Formula; Functional; Result
Si hopping along Si¹⁺-Si³⁺-O at a Si(110)/SiO2 interface, model C (entry 55: Si-Si 2.40 Å, Si-O-Si 142°) at -8.0% strain; PET-MAD (a learned potential); "energy of formation relative to the atom in the silicon crystal 3.95 eV; activation barrier Ea for the diffusion jump 2.02 eV"
P hopping along Si²⁺-O-Si²⁺ at a thick Si(001)/SiO2 interface, model D (across 19: Si-O-Si 147°) at +0.5% strain; HSE06 (CP2K, on a learned potential's structure); "energy of formation relative to the atom in the silicon crystal 2.56 eV; E_final − E_initial for the jump 0.129 eV"
Ge hopping along Ge(for Si³⁺)-O-Si⁴⁺ at a Si(110)/SiO2 interface, model G (across 7: Si-O-Si 130°) at -4.0% strain; PET-MAD (a learned potential); "energy of formation relative to the atom in the silicon crystal 1.80 eV; E_final − E_initial for the jump 1.51 eV"
Sb hopping along Si²⁺-O-Si⁴⁺ at a Si(111)/SiO2 interface, model A (across 5: Si-O-Si 130°) at -1.2% strain; HSE; "energy of formation relative to the atom in the silicon crystal 2.65 eV; E_final − E_initial for the jump -0.140 eV; activation barrier Ea for the diffusion jump 0.477 eV"